Within r²SCAN+rVV10, the reaction [C2H3O2]* + WCl5 → Cl* + [C2H3O2]WCl4 at a full inhibitor layer of acetic acid (bound by AcOH + OH* → C2H3O2* + H2O; 3.4 per nm²), less one molecule per cell, on a-SiO2 (4.1 OH/nm²) (1.45 nm² supercell) (remark: an unconfirmed saddle; one patch of a glass that a learned potential made; the slab has a lower form) is found to have a TS bond length of the reacting W–O pair of 2.37 angstrom, a TS bond length of the reacting Cl–Si pair of 2.48 angstrom, a TS bond length of the reacting W–Cl pair of 2.56 angstrom and a TS bond length of the reacting O–Si pair of 1.86 angstrom.